- O⁻ production by DEA to gas-phase SnOCl with SnCl as the neutral fragment: r2SCAN-D4//ωB97X-D3(BJ) (remark: not checked against measurements) thermodynamic threshold energy at 0 K 2.08 eV
- gas-phase dissociative ionization e⁻ + AlCl(NMe2) → Al(NMe2)⁺ + Cl + 2 e⁻: r2SCAN-D4//ωB97X-D3(BJ) (remark: not checked against measurements) thermodynamic threshold energy at 0 K 11.33 eV
- gas-phase electron-impact dissociative ionization e + TeO2Cl → TeO2⁺ + Cl + 2e: B2GP-PLYP-D3(BJ)//ωB97X-D3(BJ) (remark: not checked against measurements) thermodynamic threshold energy at 0 K 11.75 eV
- gas-phase dissociative electron attachment e⁻ + ZrF4(NCMe) → ZrF3(NCMe)⁻ (rearranged) + F, NCMe: acetonitrile: r2SCAN-D4//ωB97X-D3(BJ) (remark: not checked against measurements) thermodynamic threshold energy at 0 K 4.18 eV